{"formula": "LiCuTi4S8", "sg": "F-43m, No. 216", "xc": "GGA-PBEsol", "mixing enthalpy with respect to Fd-3m LiTi2S4 and Fd-3m CuTi2S4 [meV per atom]": 3.008}